The reaction O-WCl4* + H2O → O-WCl3(OH)* + HCl (co-reactant's ligand exchange; following O-H* + WCl5 → O-WCl4* + HCl; the grafted W is bonded to one O and one OH of the surface) on hydroxylated (101) surface of α-cristobalite SiO₂, 4.9 OH nm⁻², all single silanols (surface supercell of 1.63 nm²) was studied in RPBE//r2SCAN+rVV10 (remark: r2SCAN+rVV10 missed its lab check on barriers; the saddle may be that of another motion), where its activation barrier (from the adsorbed state) equals 0.98 eV, its transition-state energy (relative to the separated reactants) equals 0.00 eV, its reverse barrier (from the adsorbed products) equals 0.02 eV and its overall barrier (largest rise from any state to a later one, desorption included) equals 0.98 eV.
Within r2SCAN-D4/SMD//B3LYP-D4, the formation of SiF(CH₃)₃ and SiH₃(NH₂) from Si(CH₃)₃(NHSiH₃) and HF in aqueous solution (purely implicit solvation in pure water, undissociated molecules at 1 M) (remark: checked against only a few measurements; the continuum hydrates HF too weakly) is found to have a Gibbs energy of reaction at 25 °C of -87.9 kJ/mol.
Within r2SCAN meta-GGA, tetragonal (P42/nmc) Hf0.5Zr0.5O2 with Ge on 6.25% of the cation sites (clamped to the polar phase's (001) plane at -3% biaxial strain, in its own lowest orientation, one quasi-random Hf15Zr15Ge2O64 cell) (remark: the same calculation in r2SCAN+rVV10 missed its lab check; the tetragonal cell is distorted, and is tetragonal only on average) is found to have an energy relative to the polar Pca21 film of -31.8 meV per formula unit.
Within HSE06 ΔSCF on r2SCAN geometries, a Zn atom (neighbours O at 1.90, 1.96, 1.99 and 2.02 Å; nearest metal Zn at 2.83 Å) in amorphous In-Ga-Zn oxide (In:Ga:Zn = 2:1:3) (defect-free, quenched sample 2) (remark: not checked against measurements; a learned potential made the glass) is found to have a core-level Zn 2p binding-energy shift (relative to its element's mean in the defect-free film) of 0.03 eV.
Within rev-vdW-DF2, CO2 adsorbed on Mo(321) (remark: this method missed its lab check) is found to have an adsorption energy (negative if bound) of -2.07 eV and a formation energy (against H2O(g), CH4(g) and H2(g)) of -0.09 eV.
Within binary-encounter-Bethe (BEB) theory on Hartree-Fock orbitals with an ωB97M-V threshold, gaseous SO2F2 (name: sulfuryl fluoride) (remark: not checked against measurements) is found to have a total electron-impact ionization cross section at 200 eV of 5.70 Å², a total electron-impact ionization cross section at 500 eV of 3.78 Å² and a total electron-impact ionization cross section at 1000 eV of 2.41 Å².
Within LDA on r2SCAN+rVV10 geometries, Y-for-Hf substitution at the (010)-plane 180° ferroelectric domain wall in o-phase (Pca2_1) HfO₂ (with the tetragonal pattern kept and the polar layers in register, at -1% biaxial strain across the polar axis, charge -1, defect at (0, 0, 0) of the non-polar parent's cell, one defect per 53 Å² of wall) (remark: not checked against measurements; the wall is held partway through a step, so it depends on the defects' spacing; uncorrected for its images' field, which can attract the wall) is found to have a binding energy to the wall (positive if they attract) of 0.239 eV.
C₂H₄O₂ dissolved in water (singlet, protonated at carboxyl O; ligand, in any protonation state: acetate) was studied in ωB97M-V/SMD//B3LYP-D4 with no outer waters, where its intrinsic atomic orbital charge on the most negative donor atom equals -0.61 e and its intrinsic atomic orbital charge on the most positive H equals 0.427 e.
Within PBEsol on HSE06 geometries, an O vacancy (charge 0; 5.8 Å into the amorphous Al2O3 from the interface; nearest its centre are Al at 1.4 Å, Al at 1.7 Å and O at 2.6 Å) in a stack of Al2O3 on cation-terminated In0.5Ga0.5As(001) (remark: atoms' shifts narrowly missed their lab check; one small model of the interface; the alloy is an ordered stand-in) is found to have an initial-state O 1s binding-energy shift caused by the defect (one atom 3.2 Å from the defect's centre) of -0.07 eV, an initial-state O 1s binding-energy shift caused by the defect (one atom 3.3 Å from the defect's centre) of 0.46 eV, an initial-state Al 2p binding-energy shift caused by the defect (one atom 3.7 Å from the defect's centre) of 0.15 eV, an initial-state Al 2p binding-energy shift caused by the defect (one atom 3.8 Å from the defect's centre) of 0.15 eV and an initial-state Al 2p binding-energy shift caused by the defect (one atom 4.0 Å from the defect's centre) of -0.02 eV.
Within r2SCAN+rVV10, the m-HfO₂(1̄11)-supported Ni_5 cluster (bare support) (lowest-lying isomer found, unreacted with the support) (remark: this method missed its lab check; rests on an intact structure that is metastable against reacting with the surface; the program warned about an electronic state) is found to have a binding energy per atom against isolated adatoms (positive if bound) of 1.14 eV and an energy to detach one atom as an isolated adatom of 1.66 eV.
The reaction SiHCl3(g) + H* → SiHCl2* + HCl(g) (exchange with a surface group; the two bonds swap partners) at a surface Si atom on Si(001)-(2×1):H (surface supercell of 2.36 nm²) was studied in transition-state theory on ωB97M-V//r2SCAN+rVV10 with a CCSD(T) cluster correction (remark: not checked against measurements), where its log10 of the rate constant of crossing the barrier in s⁻¹ (from the adsorbed state, 800 °C) equals 2.8 and its log10 of the rate constant of crossing the barrier in s⁻¹ (from the adsorbed state, 1000 °C) equals 4.4.
An In atom (bonded to 5 O; 2.79 Å from the defect) at interstitial H (charge -1; as H on metal; nearest metals In at 1.8 Å, In at 2.2 Å, In at 2.8 Å, In at 3.4 Å and In at 3.5 Å) in amorphous In₂O₃ was studied in LAK on r2SCAN geometries (remark: such values missed their lab check, which had only other elements; a learned potential made the glass; usually not the lowest form at this charge), where its quadrupole coupling C_Q of ¹¹⁵In equals 150 MHz.
an O vacancy holding one H in amorphous In-Ga oxide (In:Ga = 2:1) (mean over 3 sites with 2 In + 2 Ga around the site, Fermi level at the conduction band minimum, against ½O2 and ½H2) was studied in HSE06 hybrid DFT (remark: a learned potential made the glass; not checked against measurements; some of its traps are shallow in r2SCAN, and may ionise in a larger cell), where its formation energy (charge -1) equals 5.11 eV.
the gas-phase dissociation NsBu2⁻ → CH3CH2CH(CH3)N + CH3CHCH2CH3⁻ (parent molecule: di-sec-butylaminyl radical) was studied in ωB97M-V//ωB97X-D3(BJ) (remark: not checked against measurements), where its dissociation energy at 0 K equals 4.17 eV.
The N-N pair (interstitial N) in CuAl2 in I4/mcm (θ phase structure, 96-site supercell) was studied in r2SCAN meta-GGA, where its N-N distance (in the most stable configuration found) equals 4.94 Å.
Within r2SCAN+rVV10, RuO4 adsorbed on a full inhibitor layer of butyltrihydroxysilane (bound by Si(nBu)(OH)3 + NH2* → SiC4H11O3* + NH3; 3.4 per nm²) on amorphous Si3N4 with 4.3 NH2 and 4.3 NH per nm² (1.16 nm² cell) (remark: one patch of a glass that a learned potential made; the slab has a lower form) is found to have a shortest distance from the molecule's O to an inhibitor's H of 2.02 Å, a height of the precursor's Ru above the undisturbed layer's top heavy atom of -0.8 Å and a net Bader charge of the adsorbed molecule of -0.10 e.
HN(CH3)2 adsorbed on Si-terminated NiSi2(111) was studied in detailed balance with unit sticking on r2SCAN+rVV10//rev-vdW-DF2 (remark: the same calculation in rev-vdW-DF2 missed its lab check on binding energies), where its log10 of the desorption rate constant in s⁻¹ (200 °C) equals 3.8, its log10 of the desorption rate constant in s⁻¹ (300 °C) equals 6.1 and its log10 of the desorption rate constant in s⁻¹ (400 °C) equals 7.6.
Within PBEsol ΔSCF on HSE06 geometries, a C atom (bonded to 1 H at 1.11 Å and 3 Si at 1.90 to 1.97 Å; bonded to the added H; 3.8 Å into the 4H-SiC from the interface at the Si face (0001) of 4H-SiC) at interstitial H (charge +1; 4.5 Å into the 4H-SiC from the interface at the Si face (0001) of 4H-SiC) in a stack of nitrided SiO2 on the polar faces of 4H-SiC (remark: atoms' shifts narrowly missed their lab check; one small model of the interface) is found to have a core-level C 1s binding-energy shift (relative to the mean line inside the 4H-SiC without the defect) of 1.45 eV, an initial-state part of the C 1s shift (relative to the mean line inside the 4H-SiC without the defect) of 1.49 eV and a final-state (screening) part of the C 1s shift (relative to the mean line inside the 4H-SiC without the defect) of -0.04 eV.
Within rev-vdW-DF2, CNH₂ on tetragonal MoSi₂(112) with Si termination (remark: this method missed its lab check) is found to have a formation energy (against CH4(g), NH3(g) and H2(g)) of 1.54 eV.
Within r2SCAN+rVV10, the reaction Si-O + HCl → Si-Cl + H-O of one molecule with one Si-O bond in organosilica glass (SiCOH) with Si:CH3 = 3:2 (model composition Si₂₇C₁₈O₄₅H₅₄) (at one typical 1.62 Å bond of the attacked SiO4 unit, leaving O shared by 2 Si with a bond angle of 145°, product-state values) (remark: the glass is a bond-switching model) is found to have a Bader charge of the attacked Si of 3.20 e, a Bader charge of the leaving O of -1.46 e, a Bader charge of the molecule's Cl of -0.76 e and a Bader charge of the transferred H of 0.64 e.
hcp ruthenium (112̄0) surface with 7.5 nitrogen atoms per square nanometer, deposited at random sites and annealed (sample-averaged (N = 2), 80 Å² surface area per cell) was studied in r2SCAN meta-GGA, where its mean Ru-N bond length between added atoms and the substrate equals 2.00 Å.
acid hydrolysis of the Sn–O bond in the SnO₂ cluster model Sn(OH)₃-OSn(OH)₃ by aqueous H₃O⁺ (hydrolysis reaction, 3 additional explicit waters, etchant concentration 1 mol/L) was studied in r2SCAN-D4/SMD//B3LYP-D4 (remark: this method missed its lab check; the metal has fewer neighbors than in many solids, so may react far more easily than its film; the metal may hold too few waters; ωB97M-V's barriers on metals are below measured ones; forms with a further bridge, which can be much lower, were left out), where its Gibbs energy barrier at 25 °C (largest rise from the reactants or any minimum reached first) equals 46.9 kJ/mol and its log10 of the Eyring rate per bond in s⁻¹ (25 °C, 1 mol/L of etchant) equals 4.6.
the first transition state in the aqueous cleavage of the Si-O bond of Si(OH)3-OH by HF (no further explicit waters, etchant at 1 mol/L, associative path; at this point: Si-F forms and H transfer) was studied in ωB97M-V/SMD//B3LYP-D4, where its Si-O Wiberg bond order (bond to the leaving group) equals 0.50, its intrinsic atomic orbital charge on the central Si equals 1.96 e, its intrinsic atomic orbital charge on the leaving O equals -0.70 e and its Si-F Wiberg bond order (forming bond) equals 0.20.
Within r2SCAN+rVV10, one CO2 molecule in borophosphosilicate glass with three B and two P to 14 Si (modelled as Si28B6P4O75) (at one cell's bottleneck, in a ring of 5 Si, 3 B, 1 P and 9 O atoms, centred 1.69 Å from the nearest atom of the undisturbed glass, closest contact C to O 2.37 Å) (remark: the glass is a bond-switching model) is found to have a length of the hop over the barrier of 4.3 Å, a largest net move of an atom of the glass in the hop over the barrier of 1.2 Å, a barrier of that single hop from its shallower side (at coarser settings) of 0.16 eV and a barrier of that single hop from its deeper side (at coarser settings) of 1.72 eV.
an isolated pair of neutral Cr and Hg atoms (lowest electronic state found, relative to the separate atoms) was studied in scalar-relativistic PBE0 (remark: not checked against measurements), where its interaction energy (0.7 Å apart) equals 755.1 eV, its interaction energy (0.8 Å apart) equals 442.2 eV, its interaction energy (0.9 Å apart) equals 270.7 eV, its interaction energy (1 Å apart) equals 171.6 eV, its interaction energy (1.1 Å apart) equals 111.9 eV and its interaction energy (1.2 Å apart) equals 75.18 eV.
Interstitial Ti in BN in F-43m was studied in G0W0@r2SCAN + r2SCAN relaxation energies (remark: a lower state may be missing; not converged with the cell's size; less sure for a partly filled d or f shell; the host's gap may be too narrow; not checked against measurements), where its transition level above valence band (0/-1) equals 5.73 eV.
Within transition-state theory on r2SCAN+rVV10, MoCl5 adsorbed on a full inhibitor layer of butanethiol (bound by BuSH + OH* → C4H9S* + H2O; 2.7 per nm²), less one molecule per cell, on amorphous TiO2 with 4.1 OH per nm² (1.46 nm² cell) (remark: not checked against measurements; one patch of a glass that a learned potential made; with estimated vibrations) is found to have a Arrhenius activation energy of molecular desorption (400 °C) of 1.73 eV, a log10 of the prefactor of molecular desorption in s⁻¹ (400 °C) of 18.6, a log10 of the rate constant of molecular desorption in s⁻¹ (250 °C) of 1.9, a log10 of the rate constant of molecular desorption in s⁻¹ (400 °C) of 5.6 and a log10 of the rate constant of molecular desorption in s⁻¹ (550 °C) of 8.0.
A Zn atom (bonded to 6 O; 2.59 Å from the defect) at interstitial H (charge +1; as a hydroxyl; nearest metals Ga at 2.6 Å, In at 2.6 Å, Zn at 2.6 Å, Zn at 2.9 Å and Ga at 3.2 Å) in amorphous InGaZnO4 was studied in r2SCAN meta-GGA (remark: not checked against measurements; a learned potential made the glass; includes a lasting rearrangement of the glass; without the cell's charged background, about 0.2 eV higher per unit of positive charge; with the core hole its sign may differ), where its initial-state Zn 1s binding-energy shift (relative to its element's mean in the defect-free film) equals -0.80 eV and its initial-state Zn 1s binding-energy shift (relative to the same atom without the defect) equals -0.23 eV.
monolayer HfSe2 on a polar monolayer of α-In2Se3-type In2S3 (1×1 on 1×1 cells, the polar layer strained to fit, the polar layer's dipole away from HfSe2, which lies on its sixfold side) was studied in rev-vdW-DF2 (remark: not checked against measurements; rough, as the gap is nearly or fully closed), where its valence band offset (HfSe2's edge minus the polar layer's) equals 1.187 eV, its valence band edge of HfSe2 relative to the vacuum below the polar layer equals -4.323 eV, its conduction band offset (HfSe2's edge minus the polar layer's) equals 0.400 eV and its conduction band edge of HfSe2 relative to the vacuum below the polar layer equals -3.871 eV.
Within r2SCAN+rVV10 + harmonic transition-state theory on rescaled r2SCAN geometries and vibrations, S migration by the interstitial mechanism in Cu in Fm-3m (under 1 bar of S2, as if the solution stayed dilute and no compound formed) (remark: not checked against measurements; the small cell strains the saddle, raising its energy) is found to have a log10 of the permeability in atoms/(m s) (100 °C) of -19.3, a log10 of the permeability in atoms/(m s) (400 °C) of -2.7 and a log10 of the permeability in atoms/(m s) (800 °C) of 5.1.
The reaction SiCl4(g) → SiCl3* + Cl* (dissociative adsorption; SiCl3 goes to the C atom and Cl to the Si atom) at an atom of a step's edge and the lower terrace's nearest (bare Si and bare C) on otherwise H-covered 4H-SiC(000-1) with bilayer steps (2.62 nm² cell) was studied in rev-vdW-DF2//r2SCAN+rVV10 (remark: r2SCAN+rVV10 missed its lab check on barriers), where its activation barrier (from the adsorbed state) equals 0.32 eV, its transition-state energy (relative to the separated reactants) equals -0.07 eV, its reverse barrier equals 1.20 eV and its overall barrier (largest rise from any state to a later one) equals 0.32 eV.
a vertical heterostructure of one MoS₂ monolayer on one polar α-In₂Se₃-type Ga₂S₃ monolayer (2×2 MoS₂ on the tetrahedral side of a √3×√3 polar layer strained to match, 30° twist, P toward MoS₂) was studied in optB86b-vdW (remark: not checked against measurements), where its valence band maximum relative to the vacuum above equals -5.691 eV and its conduction band minimum relative to the vacuum above equals -4.353 eV.